crystal, system, functional, "mean B–C bond length (3 bonds, defect B atom nearest to C) [Å]", "mean B–Si bond length (3 bonds, defect B atom nearest to Si) [Å]"
3C-carborundum, "B(Si)-B(C), 3C structure, 0 charge state, C3v site symmetry", PBEsol at r²SCAN's lattice, 1.638, 1.931